Formula; Space group; Case; Functional; Remark; Result
ZrSiS; P4/nmm; under biaxial strain of +0.5% in the (001) plane; MACE-MPA-0 (machine-learned potential); -; "strain energy 0.968 meV/atom; ⟨σ_∥⟩ (tension positive) 1.831 GPa"
ScB₂N₃; Cm; under biaxial strain of +1.5% in the (001) plane; PBE; -; "strain energy 3.844 meV/atom; ⟨σ_∥⟩ (tension positive) 4.838 GPa"
NaLaHfSnO₆; I-4; +1.6% strain along [110], no Poisson relaxation; r²SCAN; -; "strain energy 2.689 meV/atom; axial stress under uniaxial loading (tensile positive) 4.418 GPa"
HfNbTi₂O₈; Cmm2; +2% [100] uniaxial strain; MACE-MPA-0 (machine-learned potential); -; "strain energy 4.143 meV/atom; axial stress under uniaxial loading (tensile positive) 5.642 GPa"
W3Mo2Si10; C2/m; +3% uniaxial strain along [010], other dimensions held; SevenNet-0 (machine-learned potential); -; "strain energy 9.782 meV/atom; axial stress under uniaxial loading (tensile positive) 7.401 GPa"
SrSnO₃; Imma; +2.4% strain along [100], no Poisson relaxation; PET-OMat-S (machine-learned potential); -; "strain energy 5.747 meV/atom; axial stress under uniaxial loading (tensile positive) 5.435 GPa"
HfSnS₂Se₂; P2/m; under biaxial strain of +1.5% in the (100) plane; PBE+D3(BJ); -; "strain energy 3.661 meV/atom; ⟨σ_∥⟩ (tension positive) 1.768 GPa"
ordered Mg₀.₅Zn₀.₅O; Pmc2₁; +2% [100] uniaxial strain; r²SCAN+D3(BJ); -; "strain energy 1.801 meV/atom; axial stress under uniaxial loading (tensile positive) 2.422 GPa"
ZnTe; -; under biaxial strain of +0.5% in the (110) plane; WC; -; "strain energy 0.425 meV/atom; ⟨σ_∥⟩ (tension positive) 0.474 GPa"
ordered In₀.₆Ga₀.₄P₀.₂As₀.₈; Imm2; +6.75% [001]/[010] shear strain; LDA; -; "strain energy 15.39 meV/atom; stress in shear 2.904 GPa"
ordered NiGe₀.₁₂₅Si₀.₈₇₅; Cm; under biaxial strain of -1.5% in the (001) plane; MACE-MPA-0 (machine-learned potential); -; "strain energy 3.611 meV/atom; ⟨σ_∥⟩ (tension positive) -3.190 GPa"
rocksalt TaC; -; under biaxial strain of -2% in the (001) plane; PET-OMat-S (machine-learned potential); -; "strain energy 22.80 meV/atom; ⟨σ_∥⟩ (tension positive) -17.15 GPa"
Fe₃NiB₂; Fmm2; +3.38% [001]/[100] shear strain; PET-OMat-S (machine-learned potential); -; "strain energy 3.740 meV/atom; stress in shear 3.997 GPa"
KCuH3; I4/mcm; +2.4% uniaxial strain along [110], other dimensions held; PET-OMat-S+D3(BJ) (machine-learned potential); -; "strain energy 0.816 meV/atom; axial stress under uniaxial loading (tensile positive) 0.950 GPa"
Fe3Ni4Hg; Pmmm; +1.6% biaxial strain in the (001) plane, other dimensions held; PET-OMat-S (machine-learned potential); -; "strain energy 6.166 meV/atom; ⟨σ_∥⟩ (tension positive) 4.922 GPa"
YBaCuRuO5; P4mm; +0.8% biaxial strain in the (001) plane; PET-OMat-S (machine-learned potential); -; "strain energy 1.945 meV/atom; ⟨σ_∥⟩ (tension positive) 2.898 GPa"
MnS; R-3m; under biaxial strain of +3% in the (10-10) plane; CHGNet 0.3.0 (machine-learned potential); -; "strain energy 9.109 meV/atom; ⟨σ_∥⟩ (tension positive) 2.690 GPa"
cubic double perovskite Sr₂ZnMoO₆; -; +2% [001] uniaxial strain; CHGNet 0.3.0+D3(BJ) (machine-learned potential); -; "strain energy 1.612 meV/atom; axial stress under uniaxial loading (tensile positive) 2.103 GPa"
ordered In₀.₅Al₀.₅N; P3m1; under biaxial strain of +1% in the (0001) plane; MACE-MPA-0 (machine-learned potential); -; "strain energy 2.295 meV/atom; ⟨σ_∥⟩ (tension positive) 2.715 GPa"
YCr5Fe7; Imm2; +2% biaxial strain in the (001) plane, other dimensions held; PET-OMat-S (machine-learned potential); -; "strain energy 9.844 meV/atom; ⟨σ_∥⟩ (tension positive) 6.180 GPa"
Cs₃AgO; P6₃/mmc; (10-10) biaxial strain, ε_∥ = -3%, ε_⊥ = 0; PBEsol; -; "strain energy 5.983 meV/atom; ⟨σ_∥⟩ (tension positive) -0.815 GPa"
ordered Ge₀.₉Si₀.₁; I-4m2; +3.38% [001]/[110] shear strain; Tersoff (force field); -; "strain energy 5.355 meV/atom; stress in shear 2.269 GPa"
Na₆SbBi; P-6m2; +1% [1-100] uniaxial strain; LDA; -; "strain energy 0.320 meV/atom; axial stress under uniaxial loading (tensile positive) 0.339 GPa"
MgS; P3m1; (0001) biaxial strain, ε_∥ = +2%, ε_⊥ = 0; r²SCAN; -; "strain energy 7.690 meV/atom; ⟨σ_∥⟩ (tension positive) 2.609 GPa"
HfZr2N3; Immm; +1% biaxial strain in the (100) plane; PET-OMat-S (machine-learned potential); -; "strain energy 3.169 meV/atom; ⟨σ_∥⟩ (tension positive) 4.221 GPa"
Cs₄BaBr₆; R-3c; +3.6% [11-20] uniaxial strain; PBE; -; "strain energy 1.608 meV/atom; axial stress under uniaxial loading (tensile positive) 0.297 GPa"
cubic SrF2; Fm-3m; +1% biaxial strain in the (110) plane; PBE+D3(BJ)+SOC; -; "strain energy 1.363 meV/atom; ⟨σ_∥⟩ (tension positive) 1.310 GPa"
ordered Ta₀.₅Nb₀.₅As₀.₅P₀.₅; Imm2; under biaxial strain of +1.6% in the (001) plane; PET-OMAD-S (machine-learned potential); -; "strain energy 7.627 meV/atom; ⟨σ_∥⟩ (tension positive) 4.769 GPa"
ordered Ga₀.₅Al₀.₅N; P3m1; (0001) biaxial strain, ε_∥ = +1.5%, ε_⊥ = 0; MACE-MPA-0+D3(BJ) (machine-learned potential); -; "strain energy 6.796 meV/atom; ⟨σ_∥⟩ (tension positive) 6.401 GPa"
CrFe₂; Fmmm; under biaxial strain of -0.5% in the (001) plane; SevenNet-l3i5 (machine-learned potential); -; "strain energy 0.688 meV/atom; ⟨σ_∥⟩ (tension positive) -2.063 GPa"
wurtzite BAs; P6₃mc; (0001) biaxial strain, ε_∥ = +2.4%, ε_⊥ = 0; PBE; -; "strain energy 17.09 meV/atom; ⟨σ_∥⟩ (tension positive) 7.710 GPa"
ordered BaHf₀.₅Zr₀.₂₅Ti₀.₂₅O₃; I4mm; -1.5% strain along [100], no Poisson relaxation; PET-OMAD-S (machine-learned potential); doubtful; "strain energy 3.219 meV/atom; axial stress under uniaxial loading (tensile positive) -5.054 GPa"